First-principles data

compound, theory, μ_spin(Co) [Bohr magnetons]
linnaeite (Co3S4), HSEsol, 2.38